Relaxed structures from a DFT study of the reaction O-Zr(NEtMe)3* + H2O → O-Zr(NEtMe)2(OH)* + HNEtMe (co-reactant's ligand exchange; following O-H* + Zr(NEtMe)4 → O-Zr(NEtMe)3* + HNEtMe; the grafted Zr is bonded to one O and one OH of the surface) on amorphous Ta2O5 with 4.7 OH per nm²

They can include metastable forms and reference structures, such as a clean host or a free molecule. Learned potentials proposed many of the starting structures, and made any amorphous part.

A slab (C9H37N3O67Ta24Zr), relaxed in r2SCAN+rVV10 with the first 49 atoms held:
141
Lattice="11.1278 0 0 -0.443 11.4116 0 0 0 30" pbc="T T F"
H 3.724 9.519 6
H 2.882 7.387 6.176
O 2.842 9.295 6.318
O 2.924 6.495 6.567
H 0.595 9.244 6.573
H 1.854 0.684 7.546
O 0.745 9.534 7.479
H 6.773 5.905 7.679
O 9.882 7.999 7.74
O 7.698 6.181 7.752
O 4.599 10.292 7.785
O 2.536 0.328 8.125
O 4.84 5.154 8.054
Ta 2.679 9.712 8.248
Ta 3.183 6.081 8.387
O 7.596 0.341 8.471
O 9.711 10.951 8.577
H 5.228 4.592 8.747
O 1.61 5.16 8.701
O 10.525 2.332 8.774
O 10.202 5.142 8.752
Ta 9.133 6.652 8.841
O 3.209 7.957 8.753
Ta 5.841 0.005 9.033
O 1.934 2.64 8.963
Ta 10.502 9.309 9.037
O 4.866 1.625 9.154
Ta 9.224 1.087 9.33
Ta 0.372 3.85 9.551
O 7.918 2.576 9.663
O 1.227 9.526 9.707
Ta 3.028 1.444 9.814
O 8.508 8.423 9.819
O 3.427 10.754 9.916
O -0.254 7.551 10.128
O 3.652 5.792 10.381
O 8.093 5.994 10.474
O 5.946 4.169 10.618
O 5.814 10.594 10.649
Ta 7.89 4.029 10.814
O 9.86 3.814 10.904
O 9.649 0.663 11.041
O 5.704 8.032 10.97
O 10.435 9.963 11.014
O 1.763 1.004 11.234
O 3.557 2.826 11.165
O 1.224 3.877 11.188
Ta 7.494 7.897 11.373
O 2.809 8.551 11.393
Ta 4.336 4.612 11.548
Ta 0.807 8.481 11.524
Ta 4.381 9.511 11.604
Ta 0.207 0.014 12.238
O 1.249 6.73 12.308
O -0.033 2.037 12.545
O 7.731 9.382 12.473
O 3.79 11.155 12.543
O 8.014 3.55 12.599
Ta 1.97 2.696 12.72
O 1.004 10.012 12.705
O 5.396 5.53 12.846
O 10.285 8.085 12.76
Ta 10.058 3.598 12.983
O 2.945 4.574 12.976
O 10.03 5.436 12.981
O 7.74 6.811 12.987
O 4.824 8.933 13.34
O 3.578 2.23 13.653
O 9.678 11.126 13.695
O 1.601 0.87 13.789
O 0.822 3.908 13.866
Ta 1.705 5.875 13.867
Ta 3.447 0.321 14.105
Ta 9.652 7.004 14.103
Ta 8.168 10.16 14.191
O 6.674 11.229 14.236
Ta 6.524 5.908 14.304
O 3.027 7.068 14.3
O 9.427 3.114 14.728
O 0.178 6.62 14.928
O 2.829 9.968 14.945
O 8.662 8.454 14.97
O 8.344 5.621 15.136
Ta 4.101 8.554 15.136
O 6.251 4.237 15.202
O 5.647 7.155 15.253
O 4.686 0.727 15.544
Ta 7.953 3.61 15.802
O 2.319 5.242 15.979
O 7.318 1.919 16.114
O 5.285 9.677 16.113
Ta 6.389 0.136 16.173
O 7.961 10.68 16.216
H 2.665 6.072 16.388
H 1.598 4.921 16.531
O 3.369 7.745 16.807
H 8.296 10.08 16.888
H 0.244 8.877 16.951
H 7.199 8.215 17.286
H 10.071 7.801 17.475
O 8.434 4.091 17.583
H 6.084 6.938 17.719
C -0.307 8.516 17.822
H 4.354 5.484 17.858
O 6.241 0.156 17.993
C 6.983 7.464 18.048
H 7.798 6.738 18.052
H 8.246 3.479 18.3
H 1.123 7 18.332
H 10.296 9.362 18.277
H 2.892 11.071 18.252
H 4.54 11.13 18.378
Zr 3.586 8.371 18.625
O 3.638 10.631 18.671
C 0.645 7.859 18.82
H 5.516 3.606 18.926
C 4.163 5.284 18.917
H 5.979 9.869 18.868
H 3.288 4.609 18.952
N 1.687 8.746 19.321
H 6.272 5.126 19.422
C 6.799 8.066 19.422
C 5.361 4.529 19.491
N 5.705 9.063 19.453
N 3.819 6.537 19.58
H 0.071 7.444 19.667
H 7.725 8.546 19.766
H 0.511 10.469 19.757
H 6.54 7.291 20.148
C 1.192 9.749 20.234
H 5.203 4.254 20.535
H 2.019 10.322 20.658
C 5.52 9.572 20.823
H 4.801 10.39 20.819
C 3.428 6.346 20.96
H 2.688 5.535 21.057
H 0.639 9.29 21.069
H 6.463 9.938 21.24
H 2.962 7.256 21.351
H 5.154 8.764 21.461
H 4.268 6.095 21.623

A slab (C9H37N3O67Ta24Zr), relaxed in r2SCAN+rVV10 with the first 49 atoms held:
141
Lattice="11.1278 0 0 -0.443 11.4116 0 0 0 30" pbc="T T F"
H 3.724 9.519 6
H 2.882 7.387 6.176
O 2.842 9.295 6.318
O 2.924 6.495 6.567
H 0.595 9.244 6.573
H 1.854 0.684 7.546
O 0.745 9.534 7.479
H 6.773 5.905 7.679
O 9.882 7.999 7.74
O 7.698 6.181 7.752
O 4.599 10.292 7.785
O 2.536 0.328 8.125
O 4.84 5.154 8.054
Ta 2.679 9.712 8.248
Ta 3.183 6.081 8.387
O 7.596 0.341 8.471
O 9.711 10.951 8.577
H 5.228 4.592 8.747
O 1.61 5.16 8.701
O 10.525 2.332 8.774
O 10.202 5.142 8.752
Ta 9.133 6.652 8.841
O 3.209 7.957 8.753
Ta 5.841 0.005 9.033
O 1.934 2.64 8.963
Ta 10.502 9.309 9.037
O 4.866 1.625 9.154
Ta 9.224 1.087 9.33
Ta 0.372 3.85 9.551
O 7.918 2.576 9.663
O 1.227 9.526 9.707
Ta 3.028 1.444 9.814
O 8.508 8.423 9.819
O 3.427 10.754 9.916
O -0.254 7.551 10.128
O 3.652 5.792 10.381
O 8.093 5.994 10.474
O 5.946 4.169 10.618
O 5.814 10.594 10.649
Ta 7.89 4.029 10.814
O 9.86 3.814 10.904
O 9.649 0.663 11.041
O 5.704 8.032 10.97
O 10.435 9.963 11.014
O 1.763 1.004 11.234
O 3.557 2.826 11.165
O 1.224 3.877 11.188
Ta 7.494 7.897 11.373
O 2.809 8.551 11.393
Ta 4.335 4.611 11.549
Ta 0.806 8.48 11.525
Ta 4.38 9.512 11.599
Ta 0.205 0.014 12.24
O 1.251 6.731 12.313
O -0.034 2.038 12.543
O 7.727 9.38 12.478
O 3.787 11.148 12.544
O 8.012 3.556 12.6
Ta 1.969 2.695 12.721
O 1.004 10.012 12.705
O 5.399 5.522 12.847
O 10.285 8.084 12.759
Ta 10.058 3.598 12.984
O 2.945 4.571 12.978
O 10.038 5.435 12.988
O 7.746 6.808 12.985
O 4.836 8.93 13.332
O 3.576 2.22 13.649
O 9.669 11.128 13.693
O 1.593 0.866 13.791
O 0.822 3.905 13.868
Ta 1.705 5.872 13.871
Ta 3.438 0.31 14.104
Ta 9.654 7.008 14.108
Ta 8.159 10.164 14.195
O 6.669 11.236 14.241
Ta 6.535 5.898 14.3
O 3.036 7.056 14.296
O 9.421 3.102 14.724
O 0.182 6.628 14.933
O 2.834 9.951 14.937
O 8.668 8.458 14.974
O 8.353 5.615 15.133
Ta 4.117 8.547 15.118
O 6.258 4.232 15.208
O 5.668 7.156 15.243
O 4.675 0.721 15.541
Ta 7.957 3.603 15.809
O 2.304 5.239 15.989
O 7.315 1.917 16.14
O 5.285 9.673 16.107
Ta 6.374 0.137 16.187
O 7.945 10.679 16.224
H 2.685 6.06 16.388
H 1.571 4.961 16.548
O 3.411 7.705 16.791
H 8.271 10.075 16.895
H 7.149 8.262 17.297
H 0.877 7.719 17.403
O 8.457 4.104 17.58
H 6.115 6.922 17.733
H 4.378 5.404 17.859
O 6.193 0.145 18
H 7.843 6.813 18.037
C 6.99 7.493 18.054
H 8.277 3.508 18.314
H 2.832 11.008 18.308
C 0.555 7.901 18.433
H -0.333 8.55 18.358
H 4.476 11.1 18.41
H 10.5 6.08 18.489
Zr 3.576 8.319 18.602
O 3.597 10.588 18.713
C 4.204 5.23 18.925
H 5.941 9.86 18.895
H 5.561 3.554 18.959
H 3.33 4.555 18.99
H 1.025 5.905 19.119
C 0.158 6.57 19.071
N 1.611 8.62 19.141
H 6.32 5.092 19.396
C 6.793 8.072 19.436
C 5.413 4.493 19.499
N 5.683 9.049 19.48
N 3.874 6.499 19.56
H 7.711 8.563 19.789
H 0.362 10.069 20.04
H -0.212 6.702 20.09
H 6.548 7.281 20.15
C 1.14 9.335 20.303
H 5.275 4.249 20.554
H 1.96 9.889 20.772
C 3.479 6.35 20.943
C 5.504 9.554 20.852
H 4.765 10.353 20.858
H 2.705 5.573 21.06
H 0.714 8.674 21.073
H 3.048 7.284 21.323
H 6.443 9.944 21.256
H 5.168 8.737 21.495
H 4.31 6.084 21.611

A slab (C9H37N3O67Ta24Zr), relaxed in r2SCAN+rVV10 with the first 49 atoms held:
141
Lattice="11.1278 0 0 -0.443 11.4116 0 0 0 30" pbc="T T F"
H 3.724 9.519 6
H 2.882 7.387 6.176
O 2.842 9.295 6.318
O 2.924 6.495 6.567
H 0.595 9.244 6.573
H 1.854 0.684 7.546
O 0.745 9.534 7.479
H 6.773 5.905 7.679
O 9.882 7.999 7.74
O 7.698 6.181 7.752
O 4.599 10.292 7.785
O 2.536 0.328 8.125
O 4.84 5.154 8.054
Ta 2.679 9.712 8.248
Ta 3.183 6.081 8.387
O 7.596 0.341 8.471
O 9.711 10.951 8.577
H 5.228 4.592 8.747
O 1.61 5.16 8.701
O 10.525 2.332 8.774
O 10.202 5.142 8.752
Ta 9.133 6.652 8.841
O 3.209 7.957 8.753
Ta 5.841 0.005 9.033
O 1.934 2.64 8.963
Ta 10.502 9.309 9.037
O 4.866 1.625 9.154
Ta 9.224 1.087 9.33
Ta 0.372 3.85 9.551
O 7.918 2.576 9.663
O 1.227 9.526 9.707
Ta 3.028 1.444 9.814
O 8.508 8.423 9.819
O 3.427 10.754 9.916
O -0.254 7.551 10.128
O 3.652 5.792 10.381
O 8.093 5.994 10.474
O 5.946 4.169 10.618
O 5.814 10.594 10.649
Ta 7.89 4.029 10.814
O 9.86 3.814 10.904
O 9.649 0.663 11.041
O 5.704 8.032 10.97
O 10.435 9.963 11.014
O 1.763 1.004 11.234
O 3.557 2.826 11.165
O 1.224 3.877 11.188
Ta 7.494 7.897 11.373
O 2.809 8.551 11.393
Ta 4.336 4.612 11.549
Ta 0.807 8.481 11.524
Ta 4.381 9.51 11.605
Ta 0.209 0.014 12.236
O 1.249 6.73 12.307
O -0.032 2.038 12.544
O 7.729 9.383 12.473
O 3.79 11.154 12.544
O 8.013 3.552 12.598
Ta 1.97 2.696 12.721
O 1.005 10.012 12.704
O 5.397 5.523 12.85
O 10.284 8.085 12.759
Ta 10.06 3.599 12.98
O 2.944 4.574 12.975
O 10.031 5.437 12.985
O 7.739 6.813 12.989
O 4.822 8.928 13.339
O 3.578 2.229 13.654
O 9.679 11.127 13.693
O 1.6 0.869 13.789
O 0.822 3.908 13.866
Ta 1.705 5.876 13.867
Ta 3.446 0.319 14.104
Ta 9.653 7.008 14.106
Ta 8.167 10.164 14.188
O 6.679 11.242 14.233
Ta 6.526 5.904 14.307
O 3.028 7.066 14.299
O 9.424 3.105 14.722
O 0.179 6.624 14.929
O 8.667 8.461 14.973
O 2.833 9.969 14.951
O 8.349 5.62 15.134
Ta 4.103 8.553 15.139
O 6.258 4.238 15.215
O 5.647 7.147 15.259
O 4.686 0.728 15.544
Ta 7.965 3.613 15.807
O 2.318 5.237 15.977
O 7.318 1.926 16.138
O 5.303 9.677 16.088
Ta 6.392 0.143 16.168
O 7.966 10.696 16.212
H 2.664 6.066 16.386
H 1.595 4.917 16.526
O 3.375 7.739 16.809
H 8.295 10.101 16.89
H 7.217 8.304 17.288
O 8.486 4.098 17.575
H 4.477 5.472 17.736
H 6.208 6.946 17.719
O 6.224 0.127 17.988
H 7.935 6.868 18.032
C 7.069 7.533 18.044
H 2.892 10.96 18.079
H 8.292 3.5 18.303
H 4.513 11.071 18.327
H 1.22 6.864 18.402
Zr 3.633 8.299 18.644
O 3.607 10.562 18.586
H 5.685 3.57 18.699
H -0.107 7.981 18.71
H 3.438 4.532 18.8
C 4.302 5.22 18.786
H 5.966 9.879 18.875
C 0.807 7.55 19.147
C 5.516 4.458 19.315
H 6.415 5.077 19.279
C 6.852 8.107 19.426
N 3.951 6.436 19.514
N 1.77 8.587 19.477
N 5.72 9.06 19.456
H 7.755 8.622 19.784
H 0.304 10.051 19.788
H 0.515 6.941 20.014
H 6.621 7.311 20.139
H 5.365 4.123 20.342
C 1.203 9.647 20.286
H 1.925 10.465 20.34
C 5.494 9.557 20.824
H 4.73 10.334 20.812
C 3.639 6.17 20.904
H 2.963 5.306 21.002
H 6.411 9.978 21.248
H 3.133 7.033 21.347
H 4.526 5.953 21.517
H 5.168 8.732 21.461
H 0.077 8.432 21.707
C 0.826 9.226 21.706
H 1.703 8.863 22.246
H 0.412 10.073 22.257

A slab (C9H37N3O67Ta24Zr), relaxed in r2SCAN+rVV10 with the first 49 atoms held:
141
Lattice="11.1278 0 0 -0.443 11.4116 0 0 0 30" pbc="T T F"
H 3.724 9.519 6
H 2.882 7.387 6.176
O 2.842 9.295 6.318
O 2.924 6.495 6.567
H 0.595 9.244 6.573
H 1.854 0.684 7.546
O 0.745 9.534 7.479
H 6.773 5.905 7.679
O 9.882 7.999 7.74
O 7.698 6.181 7.752
O 4.599 10.292 7.785
O 2.536 0.328 8.125
O 4.84 5.154 8.054
Ta 2.679 9.712 8.248
Ta 3.183 6.081 8.387
O 7.596 0.341 8.471
O 9.711 10.951 8.577
H 5.228 4.592 8.747
O 1.61 5.16 8.701
O 10.525 2.332 8.774
O 10.202 5.142 8.752
Ta 9.133 6.652 8.841
O 3.209 7.957 8.753
Ta 5.841 0.005 9.033
O 1.934 2.64 8.963
Ta 10.502 9.309 9.037
O 4.866 1.625 9.154
Ta 9.224 1.087 9.33
Ta 0.372 3.85 9.551
O 7.918 2.576 9.663
O 1.227 9.526 9.707
Ta 3.028 1.444 9.814
O 8.508 8.423 9.819
O 3.427 10.754 9.916
O -0.254 7.551 10.128
O 3.652 5.792 10.381
O 8.093 5.994 10.474
O 5.946 4.169 10.618
O 5.814 10.594 10.649
Ta 7.89 4.029 10.814
O 9.86 3.814 10.904
O 9.649 0.663 11.041
O 5.704 8.032 10.97
O 10.435 9.963 11.014
O 1.763 1.004 11.234
O 3.557 2.826 11.165
O 1.224 3.877 11.188
Ta 7.494 7.897 11.373
O 2.809 8.551 11.393
Ta 4.323 4.612 11.555
Ta 0.799 8.426 11.565
Ta 4.365 9.523 11.577
Ta -0.214 11.408 12.223
O -0.046 2.024 12.547
O 1.292 6.806 12.499
O 7.719 9.391 12.471
O 3.808 11.181 12.515
O 8.002 3.523 12.589
Ta 1.948 2.715 12.71
O 10.236 8.081 12.749
O 1.002 9.991 12.709
O 5.369 5.53 12.876
Ta 10.041 3.586 12.977
O 2.913 4.628 12.956
O 9.977 5.429 12.994
O 7.699 6.817 13.001
O 4.816 8.946 13.338
O 3.57 2.3 13.655
O 9.709 11.113 13.7
O 1.634 0.883 13.772
O 0.778 3.904 13.827
Ta 3.495 0.382 14.079
Ta 1.748 5.818 14.086
Ta 9.644 6.995 14.107
Ta 8.201 10.153 14.176
O 6.72 11.265 14.24
Ta 6.494 5.924 14.325
O 9.403 3.137 14.74
O 2.964 7.117 14.652
O 2.88 10.04 14.906
O 0.127 6.615 14.987
O 8.659 8.463 14.979
Ta 4.121 8.604 15.11
O 6.274 4.243 15.223
O 8.324 5.656 15.16
O 5.639 7.195 15.278
O 4.827 0.817 15.422
O 2.235 4.898 15.806
Ta 7.992 3.695 15.851
H 1.915 4.001 15.936
Ta 6.483 0.249 16.123
O 5.318 9.751 16.136
O 8.011 10.704 16.205
O 7.385 1.981 16.256
H 1.269 9.417 16.8
H 8.336 10.058 16.838
H 1.552 0.444 17.129
H 1.892 5.894 17.075
H 6.913 7.948 17.128
O 3.543 8.282 17.069
H 0.835 6.985 17.218
H 2.776 7.668 17.324
H 3.284 1.973 17.383
O 8.499 4.229 17.601
O 1.632 6.66 17.655
H 8.969 6.796 17.731
C 0.942 9.82 17.759
H -0.15 9.851 17.752
O 6.18 0.052 17.952
H 9.224 8.516 18.029
C 1.464 11.228 17.968
N 2.91 11.381 18.084
C 7.157 7.847 18.187
Zr 4.348 9.864 18.213
C 3.606 1.391 18.261
H 4.661 1.594 18.425
H 8.488 3.633 18.354
C 8.656 7.637 18.351
H 7.053 9.87 18.47
H 6.613 6.976 18.558
H 1.256 9.146 18.559
H 4.105 6.634 18.751
H 1.428 0.243 18.867
N 6.61 9.044 18.866
H 3.041 1.78 19.123
H 8.942 7.415 19.38
C 4.104 6.587 19.839
N 3.665 9.057 20.007
H 3.663 5.629 20.123
H 5.139 6.592 20.184
H 2.236 7.545 20.286
C 6.861 9.086 20.314
C 3.31 7.722 20.465
H 7.928 9.056 20.553
H 3.41 11.062 20.634
H 6.437 10.004 20.72
H 6.36 8.247 20.793
C 3.182 10.044 20.96
H 2.089 9.981 21.092
H 3.442 7.67 21.558
H 3.638 9.901 21.951

A slab (C6H28N2O67Ta24Zr), relaxed in r2SCAN+rVV10 with the first 49 atoms held:
128
Lattice="11.1278 0 0 -0.443 11.4116 0 0 0 30" pbc="T T F"
H 3.724 9.519 6
H 2.882 7.387 6.176
O 2.842 9.295 6.318
O 2.924 6.495 6.567
H 0.595 9.244 6.573
H 1.854 0.684 7.546
O 0.745 9.534 7.479
H 6.773 5.905 7.679
O 9.882 7.999 7.74
O 7.698 6.181 7.752
O 4.599 10.292 7.785
O 2.536 0.328 8.125
O 4.84 5.154 8.054
Ta 2.679 9.712 8.248
Ta 3.183 6.081 8.387
O 7.596 0.341 8.471
O 9.711 10.951 8.577
H 5.228 4.592 8.747
O 1.61 5.16 8.701
O 10.525 2.332 8.774
O 10.202 5.142 8.752
Ta 9.133 6.652 8.841
O 3.209 7.957 8.753
Ta 5.841 0.005 9.033
O 1.934 2.64 8.963
Ta 10.502 9.309 9.037
O 4.866 1.625 9.154
Ta 9.224 1.087 9.33
Ta 0.372 3.85 9.551
O 7.918 2.576 9.663
O 1.227 9.526 9.707
Ta 3.028 1.444 9.814
O 8.508 8.423 9.819
O 3.427 10.754 9.916
O -0.254 7.551 10.128
O 3.652 5.792 10.381
O 8.093 5.994 10.474
O 5.946 4.169 10.618
O 5.814 10.594 10.649
Ta 7.89 4.029 10.814
O 9.86 3.814 10.904
O 9.649 0.663 11.041
O 5.704 8.032 10.97
O 10.435 9.963 11.014
O 1.763 1.004 11.234
O 3.557 2.826 11.165
O 1.224 3.877 11.188
Ta 7.494 7.897 11.373
O 2.809 8.551 11.393
Ta 4.319 4.611 11.557
Ta 0.801 8.406 11.569
Ta 4.367 9.522 11.556
Ta -0.21 11.397 12.218
O -0.045 2.023 12.543
O 1.298 6.795 12.494
O 7.704 9.353 12.498
O 3.792 11.17 12.51
O 7.997 3.499 12.584
Ta 1.943 2.722 12.711
O 10.238 8.064 12.736
O 1.007 9.985 12.707
O 5.355 5.523 12.891
Ta 10.024 3.562 12.978
O 2.902 4.613 12.953
O 9.969 5.4 12.979
O 7.701 6.777 12.993
O 4.829 8.961 13.327
O 3.577 2.287 13.646
O 9.728 11.092 13.703
O 1.625 0.887 13.774
O 0.771 3.898 13.849
Ta 3.479 0.384 14.064
Ta 1.734 5.799 14.114
Ta 9.638 6.973 14.081
O 6.638 11.273 14.078
Ta 8.229 10.157 14.24
Ta 6.493 5.925 14.325
O 2.96 7.167 14.58
O 9.358 3.085 14.736
O 2.861 10.048 14.947
O 0.116 6.577 14.959
O 8.664 8.429 14.956
Ta 4.081 8.614 15.045
O 6.261 4.241 15.239
O 8.323 5.617 15.16
O 5.662 7.219 15.266
O 4.819 0.784 15.416
O 2.342 5.017 15.807
Ta 6.573 0.213 15.894
Ta 7.977 3.684 15.854
H 2.056 4.141 16.078
O 5.346 9.752 16.106
O 7.969 10.728 16.066
O 7.321 1.962 16.296
O 3.708 8.154 17.057
H 7.903 9.72 17.213
H 5.005 5.901 17.27
H 3.245 7.336 17.268
O 8.539 4.205 17.592
H 7.993 8.199 17.656
O 7.633 9.049 17.934
O 5.993 11.233 17.924
H 2.94 11.316 17.905
Zr 5.365 9.026 18.132
H 8.68 3.604 18.327
H 6.206 5.15 18.307
C 5.323 5.807 18.31
H 6.944 0.333 18.558
H 3.977 4.158 18.675
N 5.701 7.118 18.816
C 2.612 11.373 18.947
H 2.627 0.954 19.111
C 4.204 5.136 19.104
H 3.29 5.735 19.072
H 1.823 10.633 19.089
H 5.007 0.444 19.686
H 7.486 6.531 19.802
N 4.331 9.763 19.759
C 3.786 11.117 19.888
C 6.535 7.048 20.002
H 4.475 4.993 20.152
H 6.779 8.052 20.368
H 4.004 7.841 20.563
H 2.579 8.881 20.58
C 3.672 8.868 20.703
H 6.041 6.526 20.832
H 3.469 11.274 20.927
H 3.885 9.163 21.74

A slab (C6H28N2O67Ta24Zr), relaxed in r2SCAN+rVV10 with the first 49 atoms held:
128
Lattice="11.1278 0 0 -0.443 11.4116 0 0 0 30" pbc="T T F"
H 3.724 9.519 6
H 2.882 7.387 6.176
O 2.842 9.295 6.318
O 2.924 6.495 6.567
H 0.595 9.244 6.573
H 1.854 0.684 7.546
O 0.745 9.534 7.479
H 6.773 5.905 7.679
O 9.882 7.999 7.74
O 7.698 6.181 7.752
O 4.599 10.292 7.785
O 2.536 0.328 8.125
O 4.84 5.154 8.054
Ta 2.679 9.712 8.248
Ta 3.183 6.081 8.387
O 7.596 0.341 8.471
O 9.711 10.951 8.577
H 5.228 4.592 8.747
O 1.61 5.16 8.701
O 10.525 2.332 8.774
O 10.202 5.142 8.752
Ta 9.133 6.652 8.841
O 3.209 7.957 8.753
Ta 5.841 0.005 9.033
O 1.934 2.64 8.963
Ta 10.502 9.309 9.037
O 4.866 1.625 9.154
Ta 9.224 1.087 9.33
Ta 0.372 3.85 9.551
O 7.918 2.576 9.663
O 1.227 9.526 9.707
Ta 3.028 1.444 9.814
O 8.508 8.423 9.819
O 3.427 10.754 9.916
O -0.254 7.551 10.128
O 3.652 5.792 10.381
O 8.093 5.994 10.474
O 5.946 4.169 10.618
O 5.814 10.594 10.649
Ta 7.89 4.029 10.814
O 9.86 3.814 10.904
O 9.649 0.663 11.041
O 5.704 8.032 10.97
O 10.435 9.963 11.014
O 1.763 1.004 11.234
O 3.557 2.826 11.165
O 1.224 3.877 11.188
Ta 7.494 7.897 11.373
O 2.809 8.551 11.393
Ta 4.319 4.611 11.556
Ta 0.801 8.407 11.568
Ta 4.367 9.522 11.555
Ta -0.211 11.396 12.219
O -0.045 2.023 12.543
O 1.297 6.794 12.492
O 7.704 9.351 12.499
O 3.792 11.17 12.509
O 7.997 3.499 12.584
Ta 1.943 2.722 12.71
O 10.238 8.063 12.735
O 1.007 9.985 12.707
O 5.355 5.521 12.891
Ta 10.024 3.562 12.977
O 2.902 4.613 12.953
O 9.969 5.4 12.98
O 7.701 6.777 12.993
O 4.832 8.962 13.327
O 3.577 2.287 13.645
O 9.726 11.092 13.704
O 1.625 0.887 13.775
O 0.771 3.897 13.85
Ta 3.479 0.383 14.063
Ta 1.734 5.799 14.112
Ta 9.639 6.973 14.081
O 6.637 11.271 14.079
Ta 8.227 10.157 14.242
Ta 6.494 5.924 14.325
O 2.96 7.168 14.573
O 9.358 3.084 14.736
O 2.861 10.047 14.945
O 0.117 6.578 14.959
O 8.664 8.428 14.956
Ta 4.081 8.613 15.043
O 6.261 4.241 15.242
O 8.324 5.616 15.16
O 5.663 7.219 15.265
O 4.82 0.785 15.413
O 2.346 5.021 15.807
Ta 6.573 0.214 15.895
Ta 7.978 3.685 15.854
H 2.063 4.144 16.078
O 5.345 9.751 16.108
O 7.965 10.727 16.069
O 7.322 1.963 16.295
O 3.707 8.146 17.051
H 7.896 9.726 17.226
H 5.028 5.905 17.286
H 3.248 7.324 17.257
O 8.541 4.201 17.594
H 7.987 8.21 17.685
H 2.961 11.261 17.756
O 5.98 11.24 17.925
O 7.623 9.062 17.951
Zr 5.349 9.034 18.133
H 8.711 3.593 18.316
H 6.227 5.172 18.337
C 5.335 5.817 18.329
H 6.905 0.354 18.566
H 4.001 4.155 18.681
N 5.689 7.135 18.835
C 2.567 11.325 18.774
H 2.543 0.896 18.891
H 1.792 10.563 18.88
C 4.216 5.135 19.114
H 3.298 5.726 19.076
H 4.898 0.465 19.628
N 4.272 9.779 19.727
C 3.685 11.12 19.794
H 7.467 6.577 19.853
C 6.506 7.084 20.033
H 4.481 4.992 20.164
H 6.733 8.094 20.395
H 2.515 8.861 20.496
H 3.974 7.871 20.573
C 3.601 8.89 20.668
H 3.297 11.287 20.807
H 6.006 6.563 20.86
H 3.757 9.221 21.704

A slab (C6H28N2O67Ta24Zr), relaxed in r2SCAN+rVV10 with the first 49 atoms held:
128
Lattice="11.1278 0 0 -0.443 11.4116 0 0 0 30" pbc="T T F"
H 3.724 9.519 6
H 2.882 7.387 6.176
O 2.842 9.295 6.318
O 2.924 6.495 6.567
H 0.595 9.244 6.573
H 1.854 0.684 7.546
O 0.745 9.534 7.479
H 6.773 5.905 7.679
O 9.882 7.999 7.74
O 7.698 6.181 7.752
O 4.599 10.292 7.785
O 2.536 0.328 8.125
O 4.84 5.154 8.054
Ta 2.679 9.712 8.248
Ta 3.183 6.081 8.387
O 7.596 0.341 8.471
O 9.711 10.951 8.577
H 5.228 4.592 8.747
O 1.61 5.16 8.701
O 10.525 2.332 8.774
O 10.202 5.142 8.752
Ta 9.133 6.652 8.841
O 3.209 7.957 8.753
Ta 5.841 0.005 9.033
O 1.934 2.64 8.963
Ta 10.502 9.309 9.037
O 4.866 1.625 9.154
Ta 9.224 1.087 9.33
Ta 0.372 3.85 9.551
O 7.918 2.576 9.663
O 1.227 9.526 9.707
Ta 3.028 1.444 9.814
O 8.508 8.423 9.819
O 3.427 10.754 9.916
O -0.254 7.551 10.128
O 3.652 5.792 10.381
O 8.093 5.994 10.474
O 5.946 4.169 10.618
O 5.814 10.594 10.649
Ta 7.89 4.029 10.814
O 9.86 3.814 10.904
O 9.649 0.663 11.041
O 5.704 8.032 10.97
O 10.435 9.963 11.014
O 1.763 1.004 11.234
O 3.557 2.826 11.165
O 1.224 3.877 11.188
Ta 7.494 7.897 11.373
O 2.809 8.551 11.393
Ta 4.321 4.612 11.559
Ta 0.8 8.404 11.57
Ta 4.364 9.523 11.566
Ta -0.212 11.401 12.214
O -0.05 2.025 12.533
O 1.293 6.794 12.486
O 7.705 9.378 12.496
O 3.772 11.176 12.5
O 7.998 3.51 12.583
Ta 1.937 2.728 12.71
O 10.233 8.074 12.736
O 1.013 9.993 12.703
O 5.363 5.512 12.897
Ta 10.034 3.576 12.968
O 2.905 4.615 12.954
O 9.966 5.417 12.972
O 7.695 6.801 12.996
O 4.841 8.989 13.335
O 3.556 2.276 13.646
O 9.726 11.077 13.708
O 1.595 0.884 13.774
O 0.768 3.907 13.84
Ta 3.436 0.365 14.051
Ta 1.754 5.815 14.117
Ta 9.648 6.977 14.09
O 6.72 11.342 14.139
Ta 8.223 10.141 14.204
Ta 6.495 5.923 14.338
O 2.977 7.179 14.561
O 9.373 3.076 14.715
O 0.13 6.592 14.955
O 8.665 8.443 14.954
O 2.864 10.051 14.955
O 8.342 5.622 15.147
Ta 4.103 8.622 15.077
O 6.281 4.257 15.269
O 5.662 7.223 15.269
O 4.781 0.808 15.402
O 2.34 5.015 15.798
Ta 6.5 0.262 15.921
Ta 8.019 3.688 15.852
H 2.063 4.145 16.094
O 5.358 9.786 16.103
O 7.952 10.685 16.142
O 7.335 1.98 16.276
H 7.939 10.032 16.93
O 3.707 8.17 17.05
H 3.363 7.291 17.247
O 8.707 4.132 17.555
H 7.349 6.646 17.684
H 3.282 11.13 17.753
H 6.211 5.322 17.924
O 5.869 11.397 17.905
O 7.46 9.198 18.14
Zr 5.396 9.059 18.198
H 8.807 3.549 18.31
H 2.128 9.926 18.344
C 6.682 6.188 18.42
H 8.031 8.469 18.391
H 2.31 0.237 18.65
H 6.843 0.447 18.556
C 2.625 10.866 18.587
H 4.119 5.714 18.869
N 5.684 7.122 18.881
H 7.312 5.788 19.227
C 4.585 6.446 19.557
H 3.817 7.186 19.801
N 4.427 9.754 19.871
C 3.389 10.766 19.897
H 4.265 0.339 20.148
H 5.682 4.899 20.633
H 2.681 10.534 20.709
C 4.984 5.712 20.836
H 5.815 8.812 21.132
C 5.002 9.539 21.183
H 4.103 5.279 21.315
H 5.456 6.398 21.541
H 5.406 10.468 21.614
H 4.251 9.155 21.891
